r2SCAN's bands fitted to HSE06's (with spin-orbit coupling) run on Zn5Te4S (space group I-4), temperature: 600, bands: hse06, carriers: electrons, doping: 19 finished: band gap of the bands used, in HSE06 with spin-orbit coupling = 2.13 eV
r2SCAN meta-GGA run on Sr3As4 (space group No. 43), carriers: electrons, per-atom: 0.05 finished: superconducting temperature with 0.05 electrons per atom in r2SCAN = 2.8 K, superconducting temperature by anisotropic theory with 0.05 electrons per atom in r2SCAN = 3.1 K, electron-phonon coupling λ with 0.05 electrons per atom in r2SCAN = 0.60, logarithmic mean energy of the phonons that couple with 0.05 electrons per atom in r2SCAN = 11.4 meV